Computed values

compound; symmetry; case; functional; remark; formation enthalpy [eV/atom]; measured
ordered Na0.5Li0.5Ta0.5Nb0.5S3; R3, no. 146; -; GGA-PBE; -; -0.9; -
Cd3F2Br4; I4/mmm; -; GGA-PBEsol; -; -1.2; -
NTi; -; -; GGA-PBEsol; -; -2.0; formation enthalpy = -1.75 eV/atom (cubic, 298 K)
Zr4CN3; Pm-3m; -; rSCAN; doubtful: it includes the strain energy of another functional's geometry; -1.8; -
NbO8VW2; Pmmm, no. 47; -; PW91; doubtful: it includes the strain energy of another functional's geometry; -2.2; -
Ba3NBi; Pm-3m; -; GGA-PBEsol; -; -0.8; -
CuMg2GaS4; I-42m; -; GGA-PBEsol; -; -1.0; -
HfTe2; P-3m1, no. 164; two-dimensional (2D) nanosheet, 1 monolayer; PET-OMAD-S (machine-learned potential); doubtful: it includes the strain energy of another functional's geometry; -0.8; -
TiNbGa2; Pmmm; -; MACE-MPA-0 (machine-learned potential); -; -0.4; -
Cr3Si-type Mo3Pt; -; -; GGA-PBEsol; -; -0.1; -
Ni4P2SbAsS4; P1; -; GGA-PBE; -; -0.3; -
HfS6TiZr; R3, no. 146; two-dimensional (2D) nanosheet, 1 monolayer; DFT-LDA; doubtful: it includes the strain energy of another functional's geometry; -1.6; -
Cd3MgS4Se2Zn2; P3m1, no. 156; -; SevenNet-0 (machine-learned potential); -; -0.8; -
beta-GaSe; P63/mmc, no. 194; two-dimensional (2D) nanosheet, 1 monolayer; PBE+D3(BJ); -; -0.5; -
CdI2-type HfS2; -; -; PET-OMat-S+D3(BJ) (machine-learned potential); -; -1.7; -
Al5P4As; R3m; -; PET-OMat-S (machine-learned potential); -; -0.6; -